RPBE//rev-vdW-DF2 predicts that SiCl2F/RuSi(110) (CsCl-type, Ru/Si-terminated) (remark: the same calculation in rev-vdW-DF2 missed its lab check) has a formation energy (against HF(g), SiH4(g), HCl(g) and H2(g)) of -3.11 eV.
ωB97M-V/C-PCM//B3LYP-D4 gives HBr-mediated Ga–Sb bond scission in the GaSb model cluster GaCl2(H2O)-SbH2 in water (1 M pre-complexed etchant, +3 explicit H2O, new metal-ligand bond forms first) (remark: this method missed its lab check; includes the metal's uptake of water; the metal may hold too few waters) a Gibbs energy of the first transition state relative to the separated reactants (Ga-Br forms and Ga-O breaks, 25 °C) of 29.5 kJ/mol, a Gibbs energy of the first intermediate relative to the separated reactants (with the bond whole and a new group other than water on the metal, 25 °C) of -2.0 kJ/mol, a Gibbs energy of the second transition state relative to the separated reactants (H transfer, 25 °C) of 76.0 kJ/mol, a Gibbs energy of the second intermediate relative to the separated reactants (with the bond whole and a new group other than water on the metal, 25 °C) of 61.9 kJ/mol, a Gibbs energy of the third transition state relative to the separated reactants (Ga-Sb breaks, 25 °C) of 54.1 kJ/mol and a Gibbs energy of the product complex relative to the separated reactants (25 °C) of -14.1 kJ/mol.
LAK on r²SCAN geometries gives an O atom (bonded to 4 In; 3.28 Å from the defect) at an O vacancy holding one H (charge +1; as H on metal; the missing O was bonded to 2 In and 2 Zn; nearest metals In at 2.1 Å, Zn at 2.2 Å, Zn at 2.6 Å, In at 2.6 Å and Zn at 3.3 Å) in amorphous In-Zn-O with In:Zn = 2:1 (remark: such values missed their lab check; a learned potential made the glass) a quadrupole coupling C_Q of ¹⁷O of -2.20 MHz.
scalar-relativistic MP2 predicts that an isolated pair of neutral C and Se atoms (lowest electronic state found, head-on collision, by centre-of-mass energy) (remark: not checked against measurements) has a distance of closest approach (at 1 eV) of 1.268 Å, a distance of closest approach (at 3 eV) of 1.233 Å, a distance of closest approach (at 10 eV) of 1.146 Å, a distance of closest approach (at 30 eV) of 1.006 Å, a distance of closest approach (at 100 eV) of 0.787 Å and a distance of closest approach (at 300 eV) of 0.566 Å.
transition-state theory on HSE06-D3(BJ)//r²SCAN+rVV10 with a CCSD(T) cluster correction predicts that the etch step (*Ge)(*GeH)2GeH + H2O(g) + NH3(g) → (*Ge)(*GeH)2Ge(OH) + H2(g) + NH3(g) (H2O replacing H, with NH3 as the proton's relay) on H-covered Ge(110) with one adatom bound to each topmost Ge (in-plane cell area of 1.36 nm²) (remark: r2SCAN+rVV10 missed its lab check on barriers) has a log10 of the rate constant of crossing the barrier in s⁻¹ (from the adsorbed state, 25 °C) of -20.5, a log10 of the rate constant of crossing the barrier in s⁻¹ (from the adsorbed state, 250 °C) of -7.5 and a log10 of the rate constant of crossing the barrier in s⁻¹ (from the adsorbed state, 600 °C) of -0.7.
LAK predicts that Hf3As2 (Pnma) (crystal structure from r²SCAN, cell edges b, c, a in order of increasing length) has a ballistic conductance per area (across the (111) plane) of 0.224 ×10¹⁵ S/m².
transition-state theory on r²SCAN+rVV10 gives tricarbonyl(trimethylenemethane)ruthenium adsorbed on a full inhibitor layer of pentanenitrile (bound by BuCN → C5H8N* + ½ H2; 2.5 per nm²), less one molecule per cell, on bare ruthenium(0001) (at a gas pressure of 10 Pa, in a 1.57 nm² simulation cell) (remark: not checked against measurements; with estimated vibrations) a log10 of the equilibrium fractional coverage by the intact molecule, ignoring reactions (250 °C) of 0.0.
r²SCAN+rVV10 gives N2O adsorbed on hydroxylated monoclinic HfO2(-111), with 2.3 terminal OH and 2.3 bridging OH per nm² (coverage 0.76 per nm², intact) a shortest bond from adsorbate O to surface Hf of 2.50 Å, a largest change in N-O bond length on adsorption of 0.013 Å and a largest change in N-N bond length on adsorption of -0.009 Å.
HSE06 predicts that wurtzite Al0.67Sc0.33N with Mg on 8.33% of the cation sites and Si on 8.33% of the cation sites (stress-free, one quasi-random Al24Sc16Si4Mg4N48 cell) (remark: the same calculation in r2SCAN+rVV10 missed its lab check) has an optical permittivity perpendicular to c of 4.75 and an optical permittivity along c of 4.98.
scalar-relativistic MP2 gives an isolated pair of neutral N and Ne atoms (lowest electronic state found, relative to the separate atoms) (remark: not checked against measurements) an interaction energy (0.3 Å apart) of 768.8 eV, an interaction energy (0.35 Å apart) of 539.5 eV, an interaction energy (0.4 Å apart) of 382.6 eV, an interaction energy (0.45 Å apart) of 274.5 eV, an interaction energy (0.5 Å apart) of 199.0 eV and an interaction energy (0.6 Å apart) of 108.0 eV.
transition-state theory on optB88-vdW//r²SCAN+rVV10 (no better than guessing on published processes) predicts that the initial uptake of MoCl5 after the inhibitor bis(dimethylamino)dimethylsilane (100 Pa; a full layer wherever it stays) on amorphous WO3 slab model of tungsten native oxide with 4.1 OH/nm² relative to an amorphous SiO2 slab with 4.1 OH/nm² (precursor partial pressure 10 Pa) (remark: r2SCAN+rVV10 missed its lab check on sticking probabilities; first steps on ideal surfaces, not a film's selectivity; one patch of a glass that a learned potential made; the slab has a lower form; this approach missed its lab check on selectivity; uptake on oxidised W may be too high) has a log10 of the uptake rate on oxidised W over that on SiO2 (250 °C) of 6.3.
HSE06-D3(BJ)//r²SCAN+rVV10 with a ωB97M-V cluster correction predicts that the etch step (*O)3Si(CH3) + H2O(g) → (*O)2Si(CH3)(OH) + *OH (H2O breaking the Si-O back bond) on α-cristobalite SiO2(101) with 4.9 Si-CH3 per nm² (in-plane cell area of 1.63 nm²) (remark: not checked against measurements) has an adsorption energy before reaction (negative if bound) of -0.33 eV and a reaction energy (from the separated reactants to the product) of 1.10 eV.
r²SCAN+rVV10 gives Ga-substituted wurtzite Al0.75Sc0.25N (25% cation-site substitution) (σ = 0, single SQS configuration, Al24Sc12Ga12N48) (remark: this method missed its lab check) an optical permittivity perpendicular to c of 5.07 and an optical permittivity along c of 5.26.
RPBE//r²SCAN+rVV10 predicts that the etch step (*N)2(*NH)Si(NH2) + HI(g) → (*N)2(*NH)SiI + NH3(g) (HI replacing NH2) on β-phase Si3N4(0001) with mixed surface termination, 6.0 NH2 plus 6.0 NH per nm² (cell area 1.50 nm²) (remark: r2SCAN+rVV10 missed its lab check on barriers; a higher saddle may lie on the way; the saddle covers only a later part of the step; the saddle may be that of another motion) has an activation barrier (from the start of the path) of 1.84 eV and a transition-state energy (relative to the separated reactants) of 1.06 eV.
PBEsol ΔSCF on r²SCAN+rVV10 geometries predicts that a C atom (bonded to O and Mo, and to 3 Mo of the surface; C-O 1.25 Å, C-Mo 2.26 Å, C-surface Mo 2.07 to 2.62 Å) of intact adsorbed Mo(CO)6 on bare Mo(110) (coverage 0.89 per nm²) (remark: not checked against measurements; partly dissociated, with a bond stretched by over 18%) has a core-level C 1s binding-energy shift (relative to C bonded to O and Mo in gaseous hexacarbonylmolybdenum, after adding the adsorbate-free surface's work function) of -3.52 eV.
r²SCAN ΔSCF on HSE06 geometries predicts that an O atom (bonded to 4 In at 2.13 to 2.23 Å; 7.5 Å into the bixbyite In2O3 from the interface) in a stack of In2O3(001) (bixbyite, Ia-3) with an amorphous Al2O3 overlayer (remark: atoms' shifts narrowly missed their lab check; one small model of the interface) has a core-level O 1s binding-energy shift (relative to the mean line inside the bixbyite In2O3) of 0.00 eV.